Simulation summary

Al₂O₃ with an amorphous structure, reaction Al-O + HBr → Al-Br + H-O of one molecule with one Al-O bond, at one 1.91 Å bond picked as typical, with the attacked Al bonded to 5 O, and the leaving O to 4 Al at angles of 91°, 92° and 156° to the bond, in the product | r²SCAN+rVV10 (remark: a learned potential made the glass; other bonds change too; the molecule falls apart with no barrier; the attacked bond doesn't fully break) | internuclear distance r between the attacked aluminum and the leaving oxygen 2.33 Å | separation between the Al under attack and the incoming molecule's Br 2.39 Å | Br(molecule)–H(transferred) distance 1.90 Å | O(leaving)–H(transferred) distance 1.01 Å